According to DD-r2SCAN, O on N's site next to a vacancy of N in beta-Si3N4 (space group P63/m) (on the N site with 3 Si neighbours at a mean 1.73 Å and the N site with 3 Si neighbours at a mean 1.74 Å, net spin 0 μB at charge 0 and 1 μB at charge -1, in a metastable form at charge -1) (remark: such values missed their lab check) has a vertical emission energy if radiative (electron capture at charge 0) of 0.90 eV, a vertical photoionization energy (electron release from charge -1) of 2.94 eV, a vertical emission energy if radiative (hole capture at charge -1) of 4.01 eV and a vertical photoionization energy (hole release from charge 0) of 6.05 eV. According to DD-PBE0 on HSE06 geometries, the complex formed by boron incorporated on the silicon sublattice and scandium incorporated on the silicon sublattice (B$_\text{Si}$–Sc$_\text{Si}$) in 4H-silicon carbide (space group P6$_{3}$mc) (4H polytype, charge -1, spin 1/2, on the hexagonal site of Si and the quasi-cubic site of Si, about Cs symmetry, nucleus: Sc with 5 C at 2.09 to 2.81 Å, part of the defect, 2.15 Å from the atom with the most spin) has a net spin on the atom (in its Voronoi cell) of 0.107 electrons. According to r2SCAN+rVV10, a shorted FeCAP made of (001)-oriented Pca21 ZrO$_{2}$ and (111)-oriented, titanium-terminated TiN electrodes (8 cation planes thick, rock-salt TiN strained to fit the film, abrupt single-domain model, polarization counted from cubic fluorite, with 1/2 H added for each outermost cation at its top interface, at the bottom electrode) (remark: this method missed its lab check; a band edge is near the Fermi level in r2SCAN+rVV10, so carriers may spill into the film; electrons in the film probably pin an interface's barrier; includes any change in the interface's bonding) has a change in the electron barrier on polarization switching (pointing away from the electrode minus toward it) of 0.65 eV. At the LAK on r2SCAN geometries level, heavily sulfur-doped AlN (P63mc, 6.25% of the nitrogen replaced, 3.0×10²¹ dopant atoms/cm³) (neutral dopants arranged periodically, fixed undoped r2SCAN cell, without spin-orbit interaction) (remark: not checked against measurements) shows a magnetic moment per dopant of 1 μB, a magnetic moment on S of 0.00 μB and a magnetic moment on S's neighbors of 0.23 μB.